Calculated properties

cubic SrTiO3 (Pm-3m) doped with Nb on 3.7% of the Ti sites (6.2×10²⁰ cm⁻³), periodically repeated neutral dopants, lattice constants fixed at the undoped r2SCAN values, no SOC by TASK on r2SCAN geometries (remark: not checked against measurements; forms that distort the whole host were lower) → rms electron–impurity matrix element times supercell volume at momentum transfer 0.54 Å⁻¹, 0.04 eV from the band edge 28 eV Å³
Si/Ti-terminated Ti5Si3(0001) with one Si atom 2.6 Å below the surface replaced by Cu by rev-vdW-DF2 (remark: this method missed its lab check on pure metals) → substitution energy of Cu for Si relative to bulk Cu and bulk Si 1.93 eV, E_segr from a like site at 5.1 Å depth to this site (negative if exothermic) -0.19 eV
monoclinic HfO2, defect pair of F at an interstitial site and a Nb substitutional on Hf (F_i–Nb_Hf), lowest-energy structure taken separately for each charge by DFT-r2SCAN (remark: not checked against measurements) → relaxation volume at charge -1, Fermi level at the top of the valence band 2.8 Å^3, V_rel (q = -1, EF = CBM) 1.9 Å^3
low-cristobalite SiO2(101) (single-silanol coverage: 4.9 nm⁻²), band of the O-H stretch of weakly hydrogen-bonded OH bonded to Al and Si (one mode per cell) at the reacting site after the step O-SiMe3* + AlMe2(OiPr) → O-AlMe(OiPr)* + SiMe4 (earlier: SiMe3(NMe2) binds at O-H and loses NMe2 as HNMe2), cell area 1.6 nm² by DFT-PBEsol (remark: the product may have lower forms) → d_avg of the bonds involved in the stretching mode 0.989 Å
the product complex of the gas-phase ligand exchange Mo(CH2CHCH2)Cp(CO)2 + TiCl4 → MoCpCl(CO)2 + Ti(CH2CHCH2)Cl3, singlet by PW6B95-D3(BJ)//ωB97X-D3(BJ) (remark: not checked against measurements) → H − H(separated reactants) at 298 K 27.1 kJ mol⁻¹
P21/c Hf0.5Zr0.5O2 with C substituting on 1.56% of anion sites, charge-balanced by O vacancies at 1.56% site concentration, fully relaxed Hf16Zr16CO62 supercell, one special quasi-random structure by DFT-r2SCAN (remark: not checked against measurements) → energy referenced to the polar Pca21 structure -66.2 meV per formula unit
TiAlN2 (I41/amd), S at an interstitial site (S_i), non-ground-state site, S occupying an N site and displacing that N, CN 3 Al / 3 Ti / 3 N, host N off lattice sites, d = 0.07 Å to nearest ideal N site by DFT-r2SCAN → net Bader charge of sulfur -1.59 e, S Bader volume 17.0 Å^3
gaseous CoOBr2, name: dibromooxocobalt by binary-encounter-Bethe (BEB) theory on G0W0 levels//ωB97X-D3(BJ) (remark: not checked against measurements) → electron-impact total ionization cross section (TICS) at 100 eV 12.1 Å², electron-impact total ionization cross section (TICS) at 200 eV 10.0 Å², electron-impact total ionization cross section (TICS) at 500 eV 6.20 Å², electron-impact total ionization cross section (TICS) at 1000 eV 3.85 Å²